DFT results

| formula | system | method | remark | result |
|---|---|---|---|---|
| m-HfO₂ | pair made of a tungsten substitutional on hafnium and an oxygen vacancy defect (W_Hf–v_O), on the O site with 3 Hf neighbours at a mean 2.08 Å, net spin 1 μB at charge +3 and 2 μB at charge +2 | HISS | the spin is unsure; the pair isn't bound at some charges; the host also self-traps holes; such barriers missed their lab check, and real ones can be far lower | classical hole capture barrier at charge +2 from the configuration coordinate diagram 1.08 eV; Marcus hole-capture barrier, q = +2 1.01 eV |
| zinc blende InP | antisite phosphorus on the indium sublattice (P_In), charge +1, spin 1/2, about C3v symmetry, nucleus: P with 1 P at 2.28 Å and 3 In at 2.62 to 2.66 Å, 3.98 Å from the atom with the most spin, mean of 3 alike | DD-PBE0 on HSE06 geometries | its structure isn't quite that of the measured centre; the isotropic part lacks core polarization | A_iso(³¹P) 95.6 MHz; dipolar ³¹P hyperfine coupling T (A∥ = A_iso + 2T) 20.3 MHz |
| amorphous In-Ga-Zn-O (In:Ga:Zn = 3:1:1) | In atom (with a share of the trapped electrons; neighbours O at 2.11, 2.17, 2.40 and 2.42 Å; nearest metal Zn at 2.57 Å; 2.39 Å from the defect) at an O vacancy holding one H (charge -1; as H on metal; the missing O was bonded to 2 In and 2 Zn; nearest metals Zn at 1.7 Å, Zn at 1.9 Å, In at 2.4 Å, Zn at 2.5 Å and Ga at 3.2 Å) | HSE06 on r²SCAN geometries | such values missed their lab check, which had only other elements; a learned potential made the glass; it may ionize in a larger cell; metals trap two of the electrons, and in HSE06 such forms are almost never as stable as charge +1; includes a lasting rearrangement of the glass; the sign means little, as η is near 1 | ¹¹⁵In quadrupole coupling C_Q (eQV_zz/h) 368 MHz; ηQ 0.97 |
| amorphous In-Ga-Zn oxide (In:Ga:Zn = 1:2:1) | O atom (bonded to 1 In, 1 Ga and 1 Zn at 1.82 to 2.14 Å), defect-free, quenched sample 5 | HSE06 on r²SCAN geometries | such values missed their lab check; a learned potential made the glass | ¹⁷O quadrupole coupling constant (C_Q) 4.96 MHz |
| diffusion of the pair of substitutional P and a vacancy on Ni sites along the Σ5 (310)[001] symmetric tilt grain boundary in CsCl-type NiAl | - | PBEsol | not checked against measurements; a path might leave an antisite behind; a lower path may exist | migration barrier Em, [13̄0] direction 3.89 eV; minimum migration barrier over directions, relative to the bulk value -0.72 eV; migration barrier in the easiest direction minus the bulk's, plus the segregation energy -2.76 eV |
| bare (0001)-oriented cobalt surface | surface Co atom (bonded to H and 9 Co, and to N of the adsorbate; 0.2 Å above the adsorbate-free surface's top heavy atom) beside the adsorbed product of the step NH3 → NH2* + H* (NH3 dissociates at a bond to H), coverage 1.19 per nm² | RPBE ΔSCF on r²SCAN+rVV10 geometries | the product may have lower forms; about the mean of a spin-split line | ΔEB(Co 2p3/2) relative to the substrate line -0.08 eV |
| the reaction SiH3CH3* → SiH2CH3* + H* on Ru/Si-terminated CsCl-type RuSi(110) precovered with 7.2 Cl per nm² | 0.97 nm² cell | r²SCAN+rVV10//rev-vdW-DF2 | the same calculation in rev-vdW-DF2 missed its lab check on clean surfaces' barriers; the surface itself rearranges; the layer rearranges into a higher form than its reference, and a lower one may exist | reverse barrier height, Eb,rev, from products at infinite separation on the surface 0.68 eV; apparent activation energy relative to the gas-phase reactant -0.41 eV; TS energy shift, covered minus clean surface, gas-referenced 1.00 eV |
| aqueous [VCl5(H2O)]⁻ | octahedral, doublet | ωB97M-V/SMD//B3LYP-D4 with no outer waters | - | min. V-Cl Wiberg bond order (WBO) 0.64; greatest Wiberg index W(V–Cl) 0.86; Wiberg bond index for V–O(aqua) 0.24 |